When the V_Zn× defect in Cd₃S₂Te₂Zn [#156] (32-atom cell) is calculated with AM05 (remark: doubtful), the total spin magnetic moment of the cell is 0.223 μ_B and the largest single-site spin moment (m_max) is 0.048 μ_B.
We ran r2SCAN meta-GGA on RuYZn₂ [#139] and found that its length of lattice vector a is 4.045 angstrom and its unit cell dimension c is 8.188 angstrom.
We ran HLE17 on the (110) surface of AmP [Fm-3m] (8.0 Å film) and found that its calculated band gap is 0.00 eV.
We ran HSE06 hybrid DFT on Al₂RhRu(1 1 0) [#225] (4.2 Å film) and found that its electron work function is 4.70 eV.
We ran DFT (PBEsol) on Fe₂Pd₅Pt₂(1 0 0) [#12] (8.2 Å film) and found that its density of electronic states g(E) within roughly 0.2 eV on either side of the Fermi level is 1.067 states/eV per atom, its spin polarization ratio near the Fermi energy is -35.24 % and its largest single-site spin moment (m_max) is 3.266 μ_B.
When As substituting for O in a sheet of GeO (25% As) is calculated with MGGAC (remark: doubtful), the electron work function is 4.32 eV.
When AlAs₄Ga₃(112̄0) [#156] (10.0 Å film) is calculated with r2SCAN meta-GGA, the CBM depth below vacuum is 3.82 eV.
We ran HSE06 hybrid DFT on B11 AuTi(1 0 0) [#129] (6.6 Å film) and found that its density of electronic states g(E) within roughly 0.2 eV on either side of the Fermi level is 0.689 states/eV per atom.
When La₅PSe₄(1 1 0) [#139] (9.0 Å film) is calculated with r2SCAN meta-GGA, the density of electronic states g(E) within roughly 0.2 eV on either side of the Fermi level is 0.437 states/eV per atom.
We ran AM05 on Mg substituting for Mo in beta-MoB2 [R-3m] (1 in 8) and found that its density of electronic states g(E) within roughly 0.4 eV on either side of the Fermi level is 0.235 states/eV per atom.
We ran sX-LDA on the Se_O defect in Na₃OPS₃ [#36] (1 in 4) and found that its calculated largest gap near EF is 2.705 eV and its calculated energy gap between occupied and unoccupied states is 2.705 eV.
When Al₃AsPSb(1 1 0) [#20] (11.0 Å film) is calculated with HSE06 hybrid DFT, the ionization potential is 4.47 eV.
We ran GW (G0W0@r2SCAN) on In5Ga3P4As4 [Cm] and found that its calculated largest gap near EF is 1.091 eV and its calculated energy gap between occupied and unoccupied states is 1.091 eV.
We ran HSE06 hybrid DFT on the Cᵢ× defect in Mo₂NbO₁₀V [#99] (28-atom cell, from the pure elements) (remark: doubtful: it includes the strain energy of another functional's geometry) and found that its defect formation energy is 4.26 eV.
When Mo₄NbW₂(1 0 0) [#69] (4.7 Å film) is calculated with r2SCAN meta-GGA, the γ_surf is 3.54 J/m².
When S₂Se₂TiZr [#10] is calculated with HSE06+D3(BJ), the calculated lowest direct bandgap is 0.711 eV.
When the Ga_Mg defect (4-fold site) in Mg₃Nb₆O₁₁ [#164] (1 in 6) is calculated with SevenNet-l3i5+D3(BJ) (machine-learned potential), the energy of substitution is 2.74 eV.
When delta′-NTi₂ is calculated with v2-sregTM, the density of electronic states g(E) within roughly 0.4 eV on either side of the Fermi level is 0.474 states/eV per atom.
We ran mBEEF on Hf substituting for V in VCo3 [Pm-3m] (12.5% Hf) and found that its density of electronic states g(E) within roughly 0.4 eV on either side of the Fermi level is 0.692 states/eV per atom.
We ran HSE03 on Al₄Co₂CuRu(1 0 0) [#139] (5.9 Å film) and found that its density of electronic states g(E) within roughly 0.2 eV on either side of the Fermi level is 0.360 states/eV per atom, its spin polarization ratio near the Fermi energy is -7.75 % and its largest single-site spin moment (m_max) is 1.659 μ_B.
We ran HSE06 hybrid DFT on B substituting for C in SnSi3CGe3 [Pmm2] (1 in 4) (remark: doubtful: it includes the strain energy of another functional's geometry) and found that its energy of substitution is -1.20 eV.
When HfBi2Sb [Cmc21] is calculated with DFT (PBEsol), the volume per atom is 25.9 Å³ per atom.
When Ag₄BaPd₂ [#139] is calculated with r2SCAN meta-GGA, the volume per atom is 20.0 Å³ per atom.
We ran SCAN+rVV10 on Cl₅InK₄ [#87] (remark: doubtful: it includes the strain energy of another functional's geometry) and found that its formation energy from the elements is -1.99 eV atom⁻¹.